{"formula": "Hg2P2Se6", "sg": "R-3", "xc": "a calculation of effective masses (r²SCAN on HSE06+D3's structure, without spin-orbit coupling)", "energy separation between the VBM and the opposite-spin valence band edge [eV]": 0.00}
{"formula": "Li2GeTeO6", "sg": "R3", "xc": "a calculation of effective masses (r²SCAN on HSE06's structure, without spin-orbit coupling)", "energy separation between the VBM and the opposite-spin valence band edge [eV]": 0.00}
{"formula": "CsZnBO3", "sg": "P213", "xc": "a calculation of effective masses (r²SCAN on HSE06's structure, without spin-orbit coupling)", "energy separation between the VBM and the opposite-spin valence band edge [eV]": 0.00}
{"formula": "Ba3SeS2", "sg": "P-3m1", "xc": "a calculation of effective masses (r²SCAN on HSE06's structure, without spin-orbit coupling)", "energy separation between the VBM and the opposite-spin valence band edge [eV]": 0.00}
{"formula": "YSbO4", "sg": "P2/c", "xc": "a calculation of effective masses (r²SCAN on HSE06's structure, without spin-orbit coupling)", "energy separation between the VBM and the opposite-spin valence band edge [eV]": 0.00}
{"formula": "Rb2RhInH6", "sg": "Fm-3m", "xc": "a calculation of effective masses (r²SCAN on HSE06's structure, without spin-orbit coupling)", "energy separation between the VBM and the opposite-spin valence band edge [eV]": 0.00, "direction-averaged effective mass of electrons or holes, whichever is heavier (r2SCAN) [m_0]": 0.36}
{"formula": "barium cadmium tungsten oxide Ba2CdWO6", "sg": "I4/m", "xc": "a calculation of effective masses (r²SCAN on HSE06's structure, without spin-orbit coupling)", "energy separation between the VBM and the opposite-spin valence band edge [eV]": 0.00}
{"formula": "stannite Cu2CdGeSe4", "xc": "a calculation of effective masses (r²SCAN on HSE06's structure, without spin-orbit coupling)", "energy separation between the VBM and the opposite-spin valence band edge [eV]": 0.00, "direction-averaged effective mass of electrons or holes, whichever is heavier (r2SCAN) [m_0]": 0.74}
{"formula": "Ba7HfSn6O21", "sg": "R-3", "xc": "a calculation of effective masses (r²SCAN on HSE06's structure, without spin-orbit coupling)", "energy separation between the VBM and the opposite-spin valence band edge [eV]": 0.00}
{"formula": "IrTe6I3", "sg": "R-3c", "xc": "r²SCAN+D4", "energy separation between the VBM and the opposite-spin valence band edge [eV]": 0.00}
{"formula": "beta-Mg3As2", "xc": "a calculation of effective masses (r²SCAN on HSE06's structure, without spin-orbit coupling)", "energy separation between the VBM and the opposite-spin valence band edge [eV]": 0.00, "direction-averaged effective mass of electrons or holes, whichever is heavier (r2SCAN) [m_0]": 0.32}
{"formula": "CaMn2P2", "sg": "P-3m1", "xc": "a calculation of effective masses (r²SCAN on HSE06+D3's structure, without spin-orbit coupling)", "energy separation between the VBM and the opposite-spin valence band edge [eV]": 0.00}
{"formula": "Sr8Bi4Ta3SbO24", "sg": "P-1", "xc": "a calculation of effective masses (r²SCAN on HSE06's structure, without spin-orbit coupling)", "energy separation between the VBM and the opposite-spin valence band edge [eV]": 0.00}
{"formula": "strontium tin oxide SrSnO3", "sg": "Imma", "xc": "a calculation of effective masses (r²SCAN on HSE06's structure, without spin-orbit coupling)", "energy separation between the VBM and the opposite-spin valence band edge [eV]": 0.00}
{"formula": "BaSrBiTaO6", "sg": "R3", "xc": "a calculation of effective masses (r²SCAN on HSE06's structure, without spin-orbit coupling)", "energy separation between the VBM and the opposite-spin valence band edge [eV]": 0.00}
{"formula": "NaMg3SiAs", "sg": "P4/nmm", "xc": "a calculation of effective masses (r²SCAN on HSE06's structure, without spin-orbit coupling)", "energy separation between the VBM and the opposite-spin valence band edge [eV]": 0.00, "direction-averaged effective mass of electrons or holes, whichever is heavier (r2SCAN) [m_0]": 0.50}